Calculated properties

compound; space group; theory; remark; heat of formation [eV atom⁻¹]
ZnInAsTe; R3m, No. 160; HSE06 hybrid DFT; doubtful: it includes the strain energy of another functional's geometry; -0.48
CaCo2Ga2; I4/mmm, No. 139; HSE06 hybrid DFT; -; -0.03
Ag12Sn3Sb; Fmm2, No. 42; PET-MAD-S 1.6 (machine-learned potential); -; 0.03
CdPbTe2; P4/mmm; optB88-vdW; -; -0.32
Ag3CuSn2; Amm2, No. 38; r2SCAN meta-GGA; doubtful: it includes the strain energy of another functional's geometry; 0.13
ScBiS; P4/nmm; r2SCAN meta-GGA; -; -1.05
LiCrTe2; P-3m1, No. 164; DFT (PBEsol); -; -0.48
MgAl2N; P6_3/mmc, No. 194; SevenNet-0 (machine-learned potential); doubtful: it relaxed to a cell whose proportions differ from the given one's by over 8%; -0.30
Li3MgRu4Zn4; Cm; DFT (PBEsol); -; 0.06
LaNi3PtIn6; Amm2, No. 38; HSE06 hybrid DFT; -; -0.44
V3Co2; C2/c, No. 15; BEEF-vdW; doubtful: it includes the strain energy of another functional's geometry; 0.00
Ta3W2Nb; Cmmm, No. 65; r2SCAN meta-GGA; doubtful: it includes the strain energy of another functional's geometry; -0.05
NiIn2SnO6; R3, No. 146; r2SCAN meta-GGA; -; -1.67
BaSrAg2P2; P-3m1, No. 164; MS2; -; -0.76
Ba2PtAl; R3m, No. 160; DFT (PBEsol); -; -0.59
Mo6SnGa; P4/mmm, No. 123; rMS-RPBEl; -; 0.16